Within rMS-RPBEl, phosphorus at the antimony position in Ca<sub>6</sub>PdSb<sub>2</sub> (P-62m, No. 189) (1 in 6) (remark: doubtful: it includes the strain energy of another functional's geometry) is found to have a substitution energy of 0.1 eV.
Within HSE06 hybrid DFT, Hg substituting for Au in PdAuAgCu (P4mm) (1 in 8) (remark: doubtful: it includes the strain energy of another functional's geometry) is found to have a substitution energy of 0.2 eV.
Within PET-OMAD-S (machine-learned potential), magnesium at the zinc position (next to 4 Ru and 8 Zn) in RuAg<sub>2</sub>Zn<sub>5</sub> (C2/m, No. 12) (1 in 20) (remark: doubtful: the cell isn't fully relaxed) is found to have a substitution energy of 0.0 eV.
Ca substituting for Mg in MgLaY (I4mm) (1 in 9) was studied in r2SCAN meta-GGA, where its substitution energy equals 0.5 eV.
Within r2SCAN meta-GGA, selenium at the arsenic position (site 6 of 6) in GaAlBAs<sub>3</sub> (Pm, No. 6) (1 in 24) (remark: doubtful: this method may have relaxed the cell to another structure than the given one) is found to have a substitution energy of 0.9 eV.
Within DFT (PBEsol), cadmium at the copper position in CaCu<sub>2</sub>O<sub>4</sub> (Pmna, No. 53) (1 in 8) (remark: doubtful: two programs disagree under PBEsol) is found to have a substitution energy of 0.7 eV.
Within r2SCAN+rVV10, chromium at the platinum position in PtTe (R-3m, No. 166) (1 in 14) (remark: doubtful) is found to have a substitution energy of 0.8 eV.
Zirconium at the molybdenum position (site 1 of 2) in MoN (P31c, No. 159) (1 in 16) was studied in HSE06 hybrid DFT, where its substitution energy equals -1.8 eV.